Compound; Space group; System; Functional; Remark; Result; measured
6H-silicon carbide; -; (0001) in-plane biaxial strain of +2%; DFT-PBEsol; -; "hole conductivity effective mass (directional harmonic mean) 0.504 m_e; avg. in-plane stress (+ = tension) 10.96 GPa"; SiC (6H, P63mc): hole mass = 1 m_e (p-type, Hall measurements)
In2GeSiO7; Cm; (001)-plane biaxial strain: +3%, cell clamped out of plane; DFT-r2SCAN; doubtful; hole conductivity effective mass (directional harmonic mean) 1.771 m_e; -
germania; I-4m2; -; PBEsol+D3(BJ); -; hole conductivity effective mass (directional harmonic mean) 4.410 m_e; -
ordered InGa0.5Al0.5O3; R3; -2.25% strain along [1-100], no Poisson relaxation; DFT-PBEsol; doubtful; hole conductivity effective mass (directional harmonic mean) 1.586 m_e; -
aluminum tantalate; P-4m2; -; DFT-PBE; doubtful; hole conductivity effective mass (directional harmonic mean) 1.010 m_e; -
AlGaYN3; Cm; -; DFT-PBEsol; -; hole conductivity effective mass (directional harmonic mean) 1.223 m_e; -
PbTiBa2O6; Amm2; -; DFT-PBE; doubtful; hole conductivity effective mass (directional harmonic mean) 1.325 m_e; -
TaVO5; Cm; -; DFT-PBEsol; -; hole conductivity effective mass (directional harmonic mean) 2.184 m_e; -
MgCd2Se3; P3m1; uniaxially strained by +4.5% along [1-100]; DFT-PBE; -; "hole conductivity effective mass (directional harmonic mean) 0.253 m_e; σ_uniaxial (tensile > 0) 2.076 GPa"; -
As3N5; Imm2; -; DFT-PBEsol; -; hole conductivity effective mass (directional harmonic mean) 1.413 m_e; -
ordered PbZr0.5Ti0.5O3; Pmm2; (010) in-plane biaxial strain of +1.2%; r²SCAN+rVV10; doubtful; hole conductivity effective mass (directional harmonic mean) 0.586 m_e; -
TiSi4C5; R3m; -; DFT-PBE; -; hole conductivity effective mass (directional harmonic mean) 0.815 m_e; -
ordered PbHf0.5Ti0.5O3; P4mm; -; DFT-r2SCAN; -; hole conductivity effective mass (directional harmonic mean) 0.534 m_e; -
ordered WSe1.5Te0.5; P-3m1; P-3m1 atomic arrangement with 24% mixed pairs; GLLB-SC; -; hole conductivity effective mass (directional harmonic mean) 1.359 m_e; -
ordered Ga0.5Al1.5O3; Cm; sheared by +3.6% between the [100] and [010] axes; DFT-PBEsol; -; "hole conductivity effective mass (directional harmonic mean) 4.059 m_e; strain energy per atom 4.445 meV per atom; τ 4.087 GPa"; -
NbWReS6; -; sheet; GLLB-SC; doubtful; hole conductivity effective mass (directional harmonic mean) 4.944 m_e; -